First-principles data

| Formula | Theory | Remark | Energy of the configuration with broken surface bonds relative to the lowest-energy intact one [eV] |
|---|---|---|---|
| Cu_6 on NH-terminated TiN(111), NH filling every site of the next N layer | r2SCAN+rVV10 | an idealized termination; this method missed its lab check; reactions weren't searched for, so a lower one may exist | -0.79 |
| InP(110)-supported Mn_4 cluster (bare support) | r2SCAN+rVV10 | this method missed its lab check; reactions weren't searched for, so a lower one may exist | -0.79 |
| a 6-atom Re cluster on α-cristobalite SiO2(101) with 4.9 F per nm² | r2SCAN+rVV10 | this method missed its lab check; reactions weren't searched for, so a lower one may exist | -2.39 |
| Sn_3 adsorbed on C54-phase TiSi2(001), clean surface | r2SCAN+rVV10 | the thin slab distorts; the surface is metastable, as it has a lower form; this method missed its lab check; reactions weren't searched for, so a lower one may exist | -0.11 |
| 4-atom Sn cluster supported on H-covered Ru(0001) (one full layer of H, all in fcc hollows) | r2SCAN+rVV10 | this method missed its lab check; reactions weren't searched for, so a lower one may exist | 0.63 |
| 3-atom Nb cluster on clean beta-phase Mo2N(001) | PBEsol | the same calculation in r2SCAN+rVV10 missed its lab check; reactions weren't searched for, so a lower one may exist | -0.51 |
| 3-atom Nb cluster on clean W2N(001) in the tetragonal β-Mo2N structure type | PBEsol | the surface is metastable, as it has a lower form; the same calculation in r2SCAN+rVV10 missed its lab check; reactions weren't searched for, so a lower one may exist | -0.81 |
| 5-atom Re cluster on bare CoSi2(111), ending in a Si-Co-Si trilayer | r2SCAN+rVV10 | this method missed its lab check; reactions weren't searched for, so a lower one may exist | -1.40 |